* adlayer of tmm on Ru(0001), 1.02 nm² cell, tmm: trimethylenemethane: rev-vdW-DF2 (remark: a forced packing, past saturation; lies above a mixture of thinner and denser layers in rev-vdW-DF2) average formation energy per adsorbate at a coverage of 4.9 nm⁻², relative to gas-phase CH4 and H2 3.75 eV